Simulation summary

Calculations on the lutetium bismuth oxide LuBiO₃ [#62] (gap: HSE06, wavelength: 589, thickness: 500) with r2SCAN yield a calculated Kane energy of the transition across the least direct gap of 0.00 eV.

Calculations on RbBe₂PS [#107] (gap: G0W0, wavelength: 589, thickness: 500) with r2SCAN yield a calculated Kane energy of the transition across the least direct gap of 0.30 eV.

With r²SCAN+rVV10, we obtain for the rubidium copper sulfide RbCuS [#194] (gap: HSE06, wavelength: 589, thickness: 500) a calculated Kane energy of the transition across the least direct gap of 2.13 eV.

With r²SCAN+rVV10, we obtain for AgAlP2Se6 [P-31c] (gap: G0W0, wavelength: 475, thickness: 500) a calculated Kane energy of the transition across the least direct gap of 0.00 eV.

With r²SCAN+rVV10, we obtain for the rubidium lutetium fluoride RbLu₂F₇ [#59] (gap: HSE06, wavelength: 589, thickness: 500) a calculated Kane energy of the transition across the least direct gap of 0.84 eV.

Calculations on In₄SbP₃ [#115] (gap: HSE06, wavelength: 589, thickness: 500) with r2SCAN yield a calculated Kane energy of the transition across the least direct gap of 4.39 eV.

Calculations on PdGeF₈ [#5] (gap: HSE06, wavelength: 589, thickness: 500) with r2SCAN yield a calculated Kane energy of the transition across the least direct gap of 0.01 eV.

With r2SCAN, we obtain for LaScSe3 [Pnma] (gap: HSE06, wavelength: 589, thickness: 500) a calculated Kane energy of the transition across the least direct gap of 0.33 eV.

With r²SCAN+rVV10, we obtain for Th₂O₃Se [#129] (gap: G0W0, wavelength: 589, thickness: 500) a calculated Kane energy of the transition across the least direct gap of 0.00 eV.

Calculations on the magnesium cadmium iodide MgCdI₄ [#8] (gap: HSE06, wavelength: 589, thickness: 500) with r²SCAN+rVV10 yield a calculated Kane energy of the transition across the least direct gap of 0.27 eV.

Calculations on KAs₄O₆(N₃) [#191] (gap: HSE06, wavelength: 589, thickness: 500) with r²SCAN+rVV10 yield a calculated Kane energy of the transition across the least direct gap of 0.00 eV.

With r²SCAN+rVV10, we obtain for Zr₂Br₃Cl [#6] (gap: HSE06, wavelength: 589, thickness: 500) a calculated Kane energy of the transition across the least direct gap of 0.01 eV.